Simulation summary

crystal, space group, functional, result
Ag3Al, Pm-3m, DFT-PBEsol, volume 16.2 Å³ per atom
KSnAs, P3m1, DFT-PBEsol, mean electron mass 0.09 electron masses